Calculated properties

The Vac_C–Vac_Si complex in 4H-SiC (space group P63mc) (4H polytype, charge -1, spin 1/2, on the quasi-cubic site of C and the quasi-cubic site of Si, about Cs symmetry, nucleus: Si with 4 C at 1.81 to 1.91 Å, 3.67 Å from the atom with the most spin, mean of 2 alike) was studied in PBEsol on HSE06 geometries (remark: a mean over unlike nuclei or directions), where its spin-up minus spin-down electron count in the atom's Voronoi cell equals 0.003 electrons.